DFT results

Formula & Space group & Method & Elastic constant (C11) [GPa] & Elastic constant (C12) [GPa] & Elastic constant (C44) [GPa] \\
\hline
Zr$_6$AgIn & Pm$\bar{3}$, #200 & DFT-r2SCAN & 202 & 54.4 & 43.3 \\